crystal & symmetry & case & theory & mean nearest-neighbor separation [Å] & height difference between the highest and lowest nuclei in the film [Å] & shortest interatomic distance [Å] \\
\hline
SrScPt2Zn(100) surface & I-4m2 & 10.4 Å thick film & r2SCAN & 2.716 & 8.410 & 2.532 \\
Ag7Cu(110) surface & P4/mmm & 6.1 Å thick film & r2SCAN & 2.764 & 4.082 & 2.568 \\
YMnPdSi2(100) surface & I-4m2 & 8.0 Å thick film & r2SCAN & 2.497 & 6.484 & 2.304 \\
Nb4VC5(110) surface & C2/m & 11.8 Å thick film & r2SCAN & 2.081 & 10.90 & 1.874 \\